DFT results

| compound | case | functional | remark | result |
|---|---|---|---|---|
| aminated monoclinic HfO2(001), with 3.8 bridging NH2 and 3.8 bridging OH per nm² | Cl atom (bonded to Cl, and to N and Hf of the surface) of intact adsorbed Cl2, coverage 0.95 per nm² | r2SCAN ΔSCF on r2SCAN+rVV10 geometries | not checked against measurements; the surface is metastable, as it has a lower form; at best metastable, as a reacted form is lower; a bond of the surface opens; less sure, as electrons probably drifted into a level that the hole pulls down | Cl 2p3/2 binding energy minus that of Cl bonded to Cl in gaseous Cl₂ -3.60 eV; Cl 2p3/2 final-state shift with respect to Cl bound to Cl in gas-phase Cl₂ -2.37 eV |
| Co adatom on pseudomorphic 2 ML Ir/Rh(111) | - | GGA-PBEsol | not checked against measurements; the added element's arrangement is assumed | lowest-barrier direction's hop activation energy 0.263 eV |